Compound, Space group, Theory, Electron effective mass [m_e]
Ba2PbSr2Te5, Amm2, GGA-PBEsol, 0.18